First-principles data

LAK on r²SCAN geometries run on melt-quenched amorphous InGaZnO4 (quench rate 270 K/ps), Zn atom (bonded to 4 O; 3.07 Å from the defect) at interstitial H (charge +1; as a hydroxyl; nearest metals Zn at 2.3 Å, In at 2.5 Å, Zn at 2.8 Å, In at 2.9 Å and Zn at 3.1 Å) (remark: such values missed their lab check; a learned potential made the glass) finished: C_Q (e²qQ/h) of ⁶⁷Zn = -20.8 MHz
r²SCAN run on amorphous 1:3:2 indium-gallium-zinc oxide, Zn atom (bonded to 4 O; 3.93 Å from the defect) at an O vacancy holding one H (charge +1; as H on metal; the missing O was bonded to 3 Ga and 1 Zn; nearest metals Ga at 1.8 Å, Ga at 2.2 Å, Ga at 2.3 Å, Zn at 2.3 Å and Ga at 2.9 Å) (remark: such values missed their lab check; a learned potential made the glass) finished: C_Q (e²qQ/h) of ⁶⁷Zn = 24.3 MHz, quadrupole asymmetry parameter η = 0.42
LAK on r²SCAN geometries run on amorphous 1:3:6 indium-gallium-zinc oxide, Zn atom (bonded to 4 O; 3.47 Å from the defect) at an O vacancy holding one H (charge +1; as H on metal; the missing O was bonded to 1 Ga and 3 Zn; nearest metals Zn at 1.8 Å, Zn at 1.9 Å, Zn at 2.3 Å, Ga at 2.8 Å and Zn at 3.3 Å) (remark: such values missed their lab check; a learned potential made the glass) finished: C_Q (e²qQ/h) of ⁶⁷Zn = 19.8 MHz
LAK on r²SCAN geometries run on amorphous In-Zn oxide (In:Zn = 1:5), Zn atom (bonded to 5 O; to 4 O without the defect; 3.62 Å from the defect) at an O vacancy holding one H (charge +1; as H on metal; the missing O was bonded to 4 Zn; nearest metals Zn at 2.0 Å, Zn at 2.1 Å, Zn at 2.2 Å, Zn at 2.6 Å and Zn at 3.6 Å) (remark: such values missed their lab check; a learned potential made the glass; includes a lasting rearrangement of the glass) finished: C_Q (e²qQ/h) of ⁶⁷Zn = -14.7 MHz
r²SCAN run on amorphous 4:1:1 indium-gallium-zinc oxide, Zn atom (bonded to 4 O; to 3 O without the defect; 3.58 Å from the defect) at interstitial H (charge -1; as H on metal; nearest metals In at 1.8 Å, In at 1.9 Å, Zn at 3.1 Å, In at 3.3 Å and Ga at 3.3 Å) (remark: such values missed their lab check; a learned potential made the glass; usually not the lowest form at this charge) finished: C_Q (e²qQ/h) of ⁶⁷Zn = -17.5 MHz, quadrupole asymmetry parameter η = 0.24
r²SCAN run on amorphous 5:1:3 indium-gallium-zinc oxide, Zn atom (bonded to 5 O; 3.52 Å from the defect) at an O vacancy (charge +2; the missing O was bonded to 3 In; nearest metals In at 2.1 Å, In at 2.4 Å, In at 2.5 Å, Ga at 3.1 Å and Zn at 3.5 Å) (remark: such values missed their lab check; a learned potential made the glass) finished: C_Q (e²qQ/h) of ⁶⁷Zn = 19.9 MHz, quadrupole asymmetry parameter η = 0.55
r²SCAN run on amorphous 1:1:2 indium-gallium-zinc oxide, Zn atom (bonded to 5 O; 3.52 Å from the defect) at an O vacancy holding one H (charge +1; as H on metal; the missing O was bonded to 2 In and 2 Zn; nearest metals Zn at 1.9 Å, In at 2.1 Å, In at 2.5 Å, Zn at 3.0 Å and Ga at 3.4 Å) (remark: such values missed their lab check; a learned potential made the glass) finished: C_Q (e²qQ/h) of ⁶⁷Zn = 14.5 MHz, quadrupole asymmetry parameter η = 0.49
HSE06 on r²SCAN geometries run on amorphous oxide of In and Zn in the atomic ratio 1:1, Zn atom (with a share of the trapped electrons; neighbours O at 1.99, 2.01 and 2.05 Å; nearest metal Zn at 2.64 Å; 1.55 Å from the defect) at an O vacancy (charge 0; the missing O was bonded to 1 In and 3 Zn; nearest metals Zn at 1.5 Å, Zn at 1.7 Å, Zn at 1.7 Å, Zn at 2.7 Å and In at 3.0 Å) (remark: such values missed their lab check; a learned potential made the glass; it may ionize in a larger cell; includes a lasting rearrangement of the glass) finished: C_Q (e²qQ/h) of ⁶⁷Zn = -4.1 MHz, quadrupole asymmetry parameter η = 0.71
r²SCAN with semicore states run on amorphous 3:1:2 indium-gallium-zinc oxide, Zn atom (bonded to 4 O at 1.91 to 1.98 Å), quenched sample no. 7, free of defects (remark: such values missed their lab check; a learned potential made the glass) finished: C_Q (e²qQ/h) of ⁶⁷Zn = 14.1 MHz
r²SCAN run on amorphous oxide of In and Zn in the atomic ratio 1:3, Zn atom (bonded to 4 O at 1.96 to 2.03 Å) (the higher in coupling of 2 such), quenched sample no. 4, free of defects (remark: such values missed their lab check; a learned potential made the glass) finished: C_Q (e²qQ/h) of ⁶⁷Zn = 21.3 MHz, quadrupole asymmetry parameter η = 0.42
r²SCAN run on amorphous 4:2:3 indium-gallium-zinc oxide, Zn atom (bonded to 4 O at 1.92 to 2.06 Å), quenched sample no. 3, free of defects (remark: such values missed their lab check; a learned potential made the glass) finished: C_Q (e²qQ/h) of ⁶⁷Zn = 19.2 MHz, quadrupole asymmetry parameter η = 0.61
r²SCAN run on amorphous 3:1:1 indium-gallium-zinc oxide, Zn atom (bonded to 4 O; 3.49 Å from the defect) at an O vacancy (charge +2; the missing O was bonded to 3 In; nearest metals In at 2.1 Å, In at 2.2 Å, In at 2.3 Å, In at 3.2 Å and In at 3.3 Å) (remark: such values missed their lab check; a learned potential made the glass) finished: C_Q (e²qQ/h) of ⁶⁷Zn = 24.7 MHz, quadrupole asymmetry parameter η = 0.28
HSE06 on r²SCAN geometries run on amorphous In-Ga-Zn oxide (In:Ga:Zn = 5:1:6), Zn atom (bonded to 5 O; 3.56 Å from the defect) at interstitial H (charge +1; as a hydroxyl; nearest metals In at 2.5 Å, In at 2.7 Å, In at 2.7 Å, Zn at 2.8 Å and Zn at 3.0 Å) (remark: such values missed their lab check; a learned potential made the glass) finished: C_Q (e²qQ/h) of ⁶⁷Zn = 14.5 MHz
HSE06 on r²SCAN geometries run on amorphous 2:2:1 indium-gallium-zinc oxide, Zn atom (bonded to 5 O at 1.99 to 2.44 Å), quenched sample no. 6, free of defects (remark: such values missed their lab check; a learned potential made the glass) finished: C_Q (e²qQ/h) of ⁶⁷Zn = -17.1 MHz
r²SCAN run on amorphous oxide of Ga and Zn in the atomic ratio 1:5, Zn atom (bonded to 4 O; 2.44 Å from the defect) at interstitial H (charge +1; as a hydroxyl; nearest metals Zn at 2.4 Å, Zn at 2.5 Å, Zn at 2.5 Å, Zn at 2.6 Å and Zn at 2.6 Å) (remark: such values missed their lab check; a learned potential made the glass) finished: C_Q (e²qQ/h) of ⁶⁷Zn = -18.2 MHz, quadrupole asymmetry parameter η = 0.35
r²SCAN run on amorphous 1:1:4 indium-gallium-zinc oxide, Zn atom (bonded to 4 O; 3.96 Å from the defect) at interstitial H (charge -1; as H on metal; nearest metals Ga at 1.5 Å, In at 2.3 Å, Zn at 2.5 Å, Zn at 2.5 Å and Zn at 3.1 Å) (remark: such values missed their lab check; a learned potential made the glass; usually not the lowest form at this charge; includes a lasting rearrangement of the glass) finished: C_Q (e²qQ/h) of ⁶⁷Zn = 16.0 MHz, quadrupole asymmetry parameter η = 0.52